Computed values

low-density a-InGaZnO4 (ρ = 5.53 g/cm³), Ga atom (bonded to 4 O; 3.89 Å from the defect) at an O vacancy holding one H (charge +1; as H on metal; the missing O was bonded to 1 In and 2 Ga; nearest metals Ga at 1.7 Å, In at 2.2 Å, Ga at 2.5 Å, Zn at 3.0 Å and Ga at 3.5 Å)
functional: LAK on r2SCAN geometries
remark: such values missed their lab check; a learned potential made the glass
⁷¹Ga C_Q: -10.4 MHz

non-crystalline Ga2O3, Ga atom (bonded to 5 O; 3.69 Å from the defect) at an O vacancy (charge +2; the missing O was bonded to 3 Ga; nearest metals Ga at 2.0 Å, Ga at 2.1 Å, Ga at 2.7 Å, Ga at 3.0 Å and Ga at 3.0 Å)
functional: DFT-r2SCAN
remark: such values missed their lab check; a learned potential made the glass
⁷¹Ga C_Q: 19.3 MHz
quadrupolar asymmetry: 0.81